Simulation summary

calcium selenite (P2$_1$/m, monoclinic)
functional: r²SCAN
mean Bader charge (Ca): 1.68 e
mean Bader charge (Se): 2.01 e
mean Bader charge (O): -1.23 e

CuPSe (Pnma)
functional: r²SCAN
mean Bader charge (Cu): 0.39 e
mean Bader charge (P): 0.07 e
mean Bader charge (Se): -0.47 e

Hf$_2$TiCu$_2$Zn$_5$ (P4/mbm, tetragonal)
functional: r²SCAN
mean Bader charge (Hf): 1.44 e
mean Bader charge (Ti): 1.10 e
mean Bader charge (Cu): -0.78 e
mean Bader charge (Zn): -0.49 e

Ca$_2$La$_2$Rh (P4/mmm, tetragonal)
functional: r²SCAN
mean Bader charge (Ca): 0.71 e
mean Bader charge (La): 0.53 e
mean Bader charge (Rh): -2.47 e

Y$_4$TaN$_5$ (I4, tetragonal)
functional: r²SCAN
mean Bader charge (Y): 1.84 e
mean Bader charge (Ta): 2.27 e
mean Bader charge (N): -1.93 e

MgHfIr$_4$Zn$_2$ (P4/mmm, tetragonal)
functional: r²SCAN
mean Bader charge (Mg): 1.62 e
mean Bader charge (Hf): 1.84 e
mean Bader charge (Ir): -1.13 e
mean Bader charge (Zn): 0.54 e

CsPuP$_2$S$_7$ (P2$_1$/c, monoclinic)
functional: r²SCAN+rVV10
mean Bader charge (Cs): 0.84 e
mean Bader charge (Pu): 1.88 e
mean Bader charge (P): 1.65 e
mean Bader charge (S): -0.86 e

YScB4 (P6/mmm)
functional: r²SCAN
mean Bader charge (Y): 1.57 e
mean Bader charge (Sc): 1.64 e
mean Bader charge (B): -0.80 e

Mg$_2$Pd$_2$Au (C2/m, monoclinic)
functional: r²SCAN
mean Bader charge (Mg): 1.59 e
mean Bader charge (Pd): -1.02 e
mean Bader charge (Au): -1.15 e

Cs$_2$AgHgF$_6$ (I4/mmm, tetragonal)
functional: r²SCAN
mean Bader charge (Cs): 0.93 e
mean Bader charge (Ag): 1.22 e
mean Bader charge (Hg): 1.30 e
mean Bader charge (F): -0.73 e

BaLaCrTiO$_6$ (F$\bar{4}$3m, cubic)
functional: r²SCAN+U
mean Bader charge (Ba): 1.56 e
mean Bader charge (La): 2.18 e
mean Bader charge (Cr): 1.88 e
mean Bader charge (Ti): 2.35 e
mean Bader charge (O): -1.33 e

CaY$_3$Au$_4$ (R$\bar{3}$m, rhombohedral)
functional: r²SCAN
mean Bader charge (Ca): 1.37 e
mean Bader charge (Y): 1.74 e
mean Bader charge (Au): -1.65 e